DFT results

interstitial boron (B) at the coincident interface between Ti(0001) and tetragonal MoSi₂(110), one impurity atom per 0.71 nm², near-coincidence match of 4:9 surface cells, in-plane rotation 0.1°, misfit accommodated by straining the titanium 2.8% and 2.5% by RPBE (remark: the same calculation in r2SCAN missed its lab check; an idealized interface, with no sites tried inside the Ti; a lower, rearranged form isn't counted; the conductor would break within itself first) => Rice-Wang change in the work of separation per solute atom (negative if embrittling) (solute on the MoSi2 fracture surface) 0.59 eV
Mn segregated to the coincidence interface between Mo(110) and Ru(0001), one impurity atom per 1.05 nm², near-coincidence match of 15:16 surface cells, in-plane rotation 24.7°, misfit accommodated by straining the ruthenium 3% and 0.9% by RPBE (remark: the same calculation in r2SCAN missed its lab check; an idealized interface, with no sites tried inside the Ru) => Rice-Wang change in the work of separation per solute atom (negative if embrittling) (solute on the Mo fracture surface) -0.17 eV
Ni_Si substitutional defect at the Σ5 (310)[001] symmetric tilt GB in CoSi₂ (fluorite), area per solute atom of 0.89 nm² by PBEsol (remark: not checked against measurements; the fracture surfaces are metastable) => Rice-Wang change in the work of separation per solute atom (negative if embrittling) (solute left where the cleavage finds it) -0.08 eV
(213̄1) twin boundary in hcp Ru with Mg solute, area per solute atom of 0.93 nm² by PBEsol (remark: only its sign in r2SCAN was checked against measurements) => Rice-Wang change in the work of separation per solute atom (negative if embrittling) (solute at its most stable site on either fracture surface) -1.85 eV